Formula, Symmetry, System, Functional, Remark, Result
"freestanding (111)-oriented Hf0.5Zr0.5O2 thin film 3 cation layers thick, cut from the ferroelectric orthorhombic Pca2_1 phase", -, "polar axis: c, ordering: alternate Hf and Zr planes, adsorbates per 45 Å²: 1 OH⁻ on positive face, 1 H⁺ on negative face", r2SCAN+rVV10, not checked against measurements, mean bond length ⟨d⟩ between OH and its 2 cation neighbours on the face with negative bound charge 2.20 Å; average Bader charge of OH coordinated to 2 cations on the negatively polarized surface -0.71 e
gaseous Nb(NtBu)Br⁻, -, "quartet, anion of: bromo(tert-butylimido)niobium", B2GP-PLYP-D3(BJ)//ωB97X-D3(BJ), "the doublet is spin-contaminated, so the true gap may differ much", Eel(doublet) − Eel(quartet) 0.17 eV
SnF4 (001), -, "reaction Sn* + 4 F* + 2 HNMe2(g) → Sn vacancy + SnF2(NMe2)2(g) + 2 HF(g) at a top Sn atom (originally bonded to 6 F), 1.65 nm^2 surface supercell", ωB97M-V//r2SCAN+rVV10, r2SCAN+rVV10 missed its lab check on which materials etch, "overall reaction energy, normalized per atom removed 5.03 eV"
Al1 Ni1, No. 221, "(3 3 -1) surface plane, unreconstructed stepped surface with (110) terraces, edge termination favoured by PBEsol at midpoint chemical potentials, minimum coordination number 7 (on Al), Al-enriched by 0.5 atoms per period vs. bulk and terraces", GGA-PBEsol, not checked against measurements, electron work function 4.61 eV
coherent epitaxial Zn layer on clean TaC(100), -, -, rev-vdW-DF2, the same calculation in r2SCAN+rVV10 missed its lab check on wetting, "formation energy per atom of monolayer 1 relative to the unstrained bulk metal (negative = wetting) 0.31 eV; layer 2 addition energy per atom, relative to the equilibrium bulk metal -0.08 eV; layer 3 addition energy per atom, relative to the equilibrium bulk metal 0.03 eV; difference in surface energy between the 1 ML-covered and clean substrate, film atoms referenced to the bulk metal 0.50 J/m^2; binding energy per atom of the first monolayer relative to free atoms (positive = bound) 0.80 eV"
bare Mo(110), -, "reaction MoO2Cl2 → MoO2Cl* + Cl* at a full inhibitor layer of 2,2,6,6-tetramethyl-3,5-heptanedione (enol) (bound by Hthd → C11H19O2* + ½ H2; 1.3 per nm²), less one molecule per cell,, 1.54 nm² cell, gas at 10 Pa", transition-state theory on rev-vdW-DF2//r2SCAN+rVV10, not checked against measurements; an upper limit; with estimated vibrations, "log10 of the net rate per site in s⁻¹ at 250 °C, ignoring competing reactions 4.2; log10 of the net rate per site in s⁻¹ at 400 °C, ignoring competing reactions 4.2; log10 of the net rate per site in s⁻¹ at 550 °C, ignoring competing reactions 4.1"
Si-C bond breaking by OH⁻ in the water-solvated SiF3-CH3 cluster model of a low-permittivity organosilicate, -, "no further explicit waters, etchant at 1 mol/L, associative path", DLPNO-CCSD(T)/CBS//B3LYP-D4 plus ωB97M-V/SMD solvation, "this method missed its lab check; the change with temperature is unreliable; with so few waters the separated reactants lie too high, so the etchant seems too reactive", "log₁₀(k_TST/s⁻¹) per bond (80 °C, [etchant] = 1 M) -9.8"
isolated Pt adatom on the bare MgO(100) surface, -, unreacted with the surface, r2SCAN+rVV10, this method missed its lab check, adsorption energy relative to the isolated gas-phase atom (positive = exothermic) 2.71 eV
gaseous BEtCl, -, name: chloro(ethyl)boron, ωB97X-D3(BJ), -, net atomic charge of boron in the Hirshfeld scheme 0.09 e; net Hirshfeld charge on the Et ligand -0.04 e; net atomic charge of chlorine in the Hirshfeld scheme -0.05 e; Hirshfeld atomic spin population of boron 0.74; Hirshfeld spin density on the ethyl group 0.13; Hirshfeld atomic spin population of chlorine 0.13
H_i in a-Ga-Zn-O (Ga:Zn = 1:2), -, "structure 7, 156 atoms per cell, EF = EC, μ = ½E(H2)", HSE, "a learned potential made the glass; the activation energy is too high, to judge by measurements", "formation plus migration energy for long-range diffusion, from the lowest-energy site, charge state +1 0.50 eV"
[TeO(HO2)(OH)4]- in aqueous media, -, "octahedral, singlet, ligand bound by 1 O, protonated at O; ligand, in any protonation state: peroxide", B3LYP-D4/C-PCM with no outer waters, -, highest harmonic vibrational frequency 3748 cm^-1
F-43m GaAs host with carbon incorporated at 3.12% of the arsenic lattice positions (6.9×10²⁰ cm⁻³), -, "periodic arrangement of neutral dopant atoms, cell size and shape as in the undoped r2SCAN bulk", r²SCAN, not checked against measurements, calculated Eg(strained) − Eg(unstrained) for the dopant-induced lattice strain alone 0.148 eV